Calculated properties

According to DD-RSH-CAM, a Mnᵢ center in 3R-indium(II) selenide (remark: a lower state may be missing; a further charge may be stable; this method missed its lab check) has a max. stable charge state q of 2 e and a lowest stable net charge of 0.00 e.
At the DD-RSH-CAM level, a vanadium-for-tin substitution in α-tin(II) oxide in No. 129 (remark: a charge may not be stable; this method missed its lab check) shows a max. stable charge state q of 1 e and a lowest stable net charge of 0.00 e.
At the r²SCAN with HSE06 band edges level, a Ruᵢ center in dysprosium sesquioxide in No. 206 (remark: a lower state may be missing; a charge may not be stable; the carriers may be the host's own; a further charge may be stable) shows a max. stable charge state q of 5 e.
According to hybrid DFT (HSE06), a Pd_{Al} center in luzonite-type Ga₀.₇₅Al₀.₂₅As (an ordered alloy) has a max. stable charge state q of 1 e and a lowest stable net charge of -2 e.
According to DD-RSH-CAM, a Wᵢ center in BiSbTe₃ in No. 10 (an ordered alloy) (remark: a lower state may be missing; a further charge may be stable; this method missed its lab check) has a max. stable charge state q of 3 e and a lowest stable net charge of 0.00 e.
At the hybrid DFT (HSE06) level, a Niᵢ center in ordered Mg₀.₂₅Zn₀.₇₅Se in No. 215 (an ordered alloy) (remark: a lower state may be missing; a charge may not be stable; this method missed its lab check) shows a max. stable charge state q of 2 e.
According to r²SCAN with HSE06 band edges, a Fᵢ center in ordered Hf₀.₅Zr₀.₅O₂ in No. 2 (an ordered alloy) (remark: a lower state may be missing; the guest may have taken a host atom's site) has a max. stable charge state q of 3 e.
At the hybrid DFT (HSE06) level, an Auᵢ center in ordered GeSe₀.₂₅S₀.₇₅ in No. 2 (an ordered alloy) (remark: a lower state may be missing; this method missed its lab check) shows a max. stable charge state q of 1 e and a lowest stable net charge of -1 e.
According to hybrid DFT (HSE06), a Nb_{Ta} center in ferroelectric lithium metatantalate (remark: the carriers may be the host's own; a charge may not be stable; a further charge may be stable) has a max. stable charge state q of 3 e.
At the r²SCAN+rVV10 with HSE06 band edges level, an Agᵢ center in α-diarsenic triselenide (remark: a lower state may be missing) shows a max. stable charge state q of 1 e and a lowest stable net charge of -1 e.
According to hybrid DFT (HSE06), a N_{Se} center in ordered Mg₀.₅Zn₀.₅Se in No. 115 (an ordered alloy) (remark: a lower state may be missing; a further charge may be stable; not checked against measurements) has a max. stable charge state q of 1 e and a lowest stable net charge of -1 e.
At the DD-RSH-CAM level, interstitial Pd in GaAl7N8 in Cm (an ordered alloy) (remark: a lower state may be missing; a charge may not be stable; a further charge may be stable; this method missed its lab check) shows a max. stable charge state q of 4 e.
At the r²SCAN with HSE06 band edges level, a K_{Zr} center in polar orthorhombic zirconium(IV) oxide shows a max. stable charge state q of 3 e and a lowest stable net charge of -3 e.
According to hybrid DFT (HSE06), interstitial H in MgZnO2 in Pmc21 (an ordered alloy) (remark: a lower state may be missing) has a max. stable charge state q of 1 e and a lowest stable net charge of 0.00 e.
According to hybrid DFT (HSE06), interstitial Si in rock-salt PbSe in Fm-3m (remark: a further charge may be stable; a lower state may be missing; this method missed its lab check) has a max. stable charge state q of 4 e and a lowest stable net charge of 0.00 e.
At the r²SCAN+rVV10 with HSE06 band edges level, a Sr_{Sb} center in orthorhombic diantimony trisulfide (on the 4c site with 6 S neighbours at a mean 2.84 Å) (remark: this method missed its lab check) shows a max. stable charge state q of 1 e and a lowest stable net charge of -1 e.